Task: estimate the HISS result for CdThF6 (Fm-3m).
Answer: calculated E$_{gap}$ 8.42 eV